Computed values

At the HSE06 level, an O vacancy near the interface of amorphous Al2O3 on amorphous InGaZn4O7 (3.9 Å into the amorphous Al2O3 from interface 2, at a site bonded to 4 Al) (remark: one site in one model; this method missed its lab check) shows an isotropic Al-27 hyperfine coupling of the atom with the most spin (charge state +1) of 340.0 MHz.
At the HSE06 level, V_O near the a-Al2O3/a-SiO2 interface (site in the amorphous Al2O3 film, 1.2 Å off interface 1, CN = 3 (Al)) (remark: one site in one model; this method missed its lab check) shows an isotropic Al-27 hyperfine coupling of the atom with the most spin (charge state +1) of 381.7 MHz.
At the HSE06 level, V_O near the a-Al2O3/a-InGaZnO4 interface (site in the amorphous Al2O3 film, 3.2 Å off interface 1, CN = 4 (Al)) (remark: one site in one model; this method missed its lab check) shows an isotropic Al-27 hyperfine coupling of the atom with the most spin (charge state +1) of 182.1 MHz.